{"formula": "tetragonal BaPtSi3", "sg": "#107", "case": "La atom occupying a Ba lattice site, 1 in every 5 substituted", "xc": "PBE", "density of states within about 0.4 eV of the Fermi level [states/eV per atom]": 0.320}
{"formula": "monoclinic GeN2OSi", "sg": "#4", "xc": "HSE06", "calculated band gap [eV]": 5.44}